{"formula": "Al_Ga + H near the interface of amorphous Al2O3 on amorphous InGa3Zn2O8", "case": "0.3 Å into the a-InGa3Zn2O8 from interface 1", "xc": "HSE06", "remark": "one site in one model; shallow levels aren't counted", "most stable charge state over the full E_F range of the a-InGa3Zn2O8 bandgap [e]": 1}
{"formula": "interstitial H near the a-HfO2/a-InGa3Zn2O8 interface", "case": "distance to interface 1 = 1.4 Å, in a-InGa3Zn2O8, CN(O) = 1 at q = +1, CN(In) = 1 and CN(Zn) = 1 at q = -1", "xc": "HISS", "remark": "one site in one model; shallow levels aren't counted", "most stable charge state over the full E_F range of the a-InGa3Zn2O8 bandgap [e]": 1}